Computed values

the study of adsorption in HSE06+D4 (starting from r²SCAN's structures) gives the Rh3CuZn4(1 0 0) surface [I4/mmm] an energy change on hydrogen adsorption using the HSE06 hybrid functional with Grimme's D4 dispersion of -0.69 eV, a HSE06-D4 adsorption energy of CH3 of 0.67 eV and an E_ads(H) − E_ads(CH3) (HSE06+D4) of -1.36 eV.

the study of adsorption in HSE06+D4 (starting from r²SCAN+rVV10's structures) gives the La3SbSe6(1 1 0) surface [Cmc21] an energy change on hydrogen adsorption using the HSE06 hybrid functional with Grimme's D4 dispersion of 0.78 eV.

the study of adsorption in HSE06+D4 (starting from r²SCAN's structures) gives the (111) surface of TiNiSb [F-43m] an energy change on hydrogen adsorption using the HSE06 hybrid functional with Grimme's D4 dispersion of -1.11 eV, an energy change on chlorine adsorption using the HSE06 hybrid functional with Grimme's D4 dispersion of -2.66 eV and a HSE06+D4 adsorption energy difference (H minus Cl) of 1.54 eV.

the study of adsorption in HSE06+D4 (starting from r²SCAN's structures) predicts that the (121) surface of HfZr4TiSi4 [P4/m] has an energy change on hydrogen adsorption using the HSE06 hybrid functional with Grimme's D4 dispersion of -1.43 eV, a HSE06-D4 adsorption energy of OH of -2.54 eV and an E_ads(H) − E_ads(OH) (HSE06+D4) of 1.11 eV.

the study of adsorption in HSE06+D4 (starting from r²SCAN's structures) gives the half-Heusler MgNiSb(1 1 0) surface an energy change on hydrogen adsorption using the HSE06 hybrid functional with Grimme's D4 dispersion of -0.55 eV.

the study of adsorption in HSE06+D4 (starting from r²SCAN's structures) predicts that the (110) surface of zinc-blende ZnS [F-43m] (slab: large) has an energy change on hydrogen adsorption using the HSE06 hybrid functional with Grimme's D4 dispersion of 1.81 eV.

the study of adsorption in HSE06+D4 (starting from r²SCAN+rVV10's structures) predicts that the Rb2NaSbSe4(1 1 0) surface [I-42m] has an energy change on hydrogen adsorption using the HSE06 hybrid functional with Grimme's D4 dispersion of 0.69 eV.

the study of adsorption in HSE06+D4 (starting from r²SCAN's structures) predicts that the NbPt2(1 1 0) surface [Immm] has an energy change on hydrogen adsorption using the HSE06 hybrid functional with Grimme's D4 dispersion of -0.65 eV, a HSE06-D4 adsorption energy of CO of -1.82 eV and an E_ads(H) − E_ads(CO) (HSE06+D4) of 1.17 eV.

the study of adsorption in HSE06+D4 (starting from r²SCAN+rVV10's structures) predicts that the tetradymite-type Sb2Te2Se(0001) surface (remark: at this coverage) has an energy change on hydrogen adsorption using the HSE06 hybrid functional with Grimme's D4 dispersion of 1.29 eV.

the study of adsorption in HSE06+D4 (starting from r²SCAN+rVV10's structures) gives the alpha-NaFeO2-type SrHfN2(10-14) surface (remark: at this coverage) an energy change on hydrogen adsorption using the HSE06 hybrid functional with Grimme's D4 dispersion of -0.18 eV.

the study of adsorption in HSE06+D4 (starting from r²SCAN's structures) predicts that the Sm2W2C3(1 0 0) surface [C2/m] has an energy change on hydrogen adsorption using the HSE06 hybrid functional with Grimme's D4 dispersion of -1.47 eV.

the study of adsorption in HSE06+D4 (starting from r²SCAN's structures) gives the (001) surface of Cu2CdSiS4 [I-42m] (slab: large) an energy change on hydrogen adsorption using the HSE06 hybrid functional with Grimme's D4 dispersion of 1.43 eV.